DFT results

1. rhombohedral GeSi4C5 (No. 160): PET-OMat-S (machine-learned potential) heat of formation -0.13 eV per atom
2. rhombohedral AlGa3O6 (No. 146), +1.5% (0001) biaxial strain: GGA-PBEsol mh* (harmonic average over directions) 1.579 mₑ
3. monoclinic W3Mo5 (No. 12), applied [001]–[010] shear of +6.75%: GGA-PBEsol density of electronic states g(E) within roughly 0.2 eV on either side of the Fermi level 0.561 states/eV per atom, energy relative to the unstrained structure 33.55 meV atom⁻¹, shear stress component 10.03 GPa
4. trigonal PbSiGe2 (No. 156), +0.8% (0001) biaxial strain: GGA-PBE density of electronic states g(E) within roughly 0.4 eV on either side of the Fermi level 0.173 states/eV per atom, energy relative to the unstrained structure 1.010 meV atom⁻¹, mean biaxial stress (tension positive) 0.779 GPa
5. AgGaSeTe (Fmmm): PET-OMat-S (machine-learned potential) heat of formation -0.19 eV per atom
6. monoclinic SnSiO4 (No. 7), +2% (001) biaxial strain: r²SCAN (remark: doubtful) mh* (harmonic average over directions) 4.091 mₑ
7. ScInO3 (R3c): MACE-MPA-0 (machine-learned potential) elastic modulus C44 70.88 GPa
8. rhombohedral VHf3N4 (No. 166), under 1.5 GPa: CHGNet 0.3.0 (machine-learned potential) cell volume per atom 10.9 Å³ per atom
9. monoclinic SnGeSiS6 (No. 9), -3% (001) biaxial strain: GGA-PBE me* 0.53 mₑ
10. KZn2BO3Cl2 (R32), +0.8% biaxial strain in the (0001) plane: PET-OMat-S (machine-learned potential) cell volume per atom 21.7 Å³ per atom
11. marcasite FeS2 (No. 58), -1.5% (001) biaxial strain: PET-OMat-S (machine-learned potential) energy relative to the unstrained structure 7.128 meV atom⁻¹, mean biaxial stress (tension positive) -5.778 GPa
12. rock-salt AgF (No. 225), (001) in-plane biaxial strain of +2.25%, no out-of-plane cell relaxation: LAK calculated energy band gap 0.25 eV; vs expt.: unstrained AgF (rocksalt, Fm-3m): band gap = 2.8 eV (indirect)
13. orthorhombic Sr2ZrTiO6 (No. 38), initial symmetry: Cm (No. 8): GGA-PBEsol calculated energy band gap 2.67 eV
14. rhombohedral Ag2CdMnCl6 (No. 146): GGA-PBEsol (remark: doubtful) mh* (harmonic average over directions) 1.660 mₑ
15. monoclinic ZrBr4 (No. 13), +1.5% (001) biaxial strain: rev-vdW-DF2 (remark: doubtful: the k-points may have missed a band edge, or a crossing of bands) me* 3.15 mₑ
16. trigonal InGaAlP3 (No. 156), under uniaxial strain of -2.25% in the [1-100] direction: PET-OMAD-S (machine-learned potential) (remark: without LO-TO splitting) highest phonon wavenumber at q = 0 (without LO–TO splitting) 429 cm-1